Calculated properties

Within r2SCAN, Ca1 Hg1 Sn1 (P63mc) is found to have a root-mean-square Fermi velocity of 4.37 10⁵ m/s and a ratio of the middle to the lowest plasma frequency of 1.6.
Mo3O9·H2O (P1) was studied in r2SCAN, of the electrons alone, at long wavelengths, where its refractive index equals 2.233 and its birefringence equals 0.351.
Within r2SCAN, Cu2 K3 S3 (P-62m) is found to have a resistivity at 300 K of a square wire 8 nm wide in r2SCAN of 61.0 μΩ cm.
Nb1 O4 Tl3 (P-3) was studied in r2SCAN+rVV10, where its formation energy equals -1.70 eV/atom.